{"compound": "Cl4HgPbTl2", "space_group": "C2/m", "system": "(100) biaxial strain, ε = -2%", "method": "PBEsol", "lowest optical phonon at the zone centre (negative if imaginary) [cm⁻¹]": 18.96, "mean electronic relative permittivity": 5.492, "long-wavelength refractive index (mean over directions)": 2.344}
{"compound": "AuPd2V", "space_group": "P4/mmm", "method": "HSE06", "lowest optical phonon at the zone centre (negative if imaginary) [cm⁻¹]": 73.18}
{"compound": "BiNaSrZn", "space_group": "F-43m", "system": "at the lattice parameters of NaSrHgBi", "method": "vdW-DF2", "lowest optical phonon at the zone centre (negative if imaginary) [cm⁻¹]": 57.84}
{"compound": "AgO4SbZn", "space_group": "I-4", "method": "MACE-MPA-0 (machine-learned potential)", "lowest optical phonon at the zone centre (negative if imaginary) [cm⁻¹]": 50.86}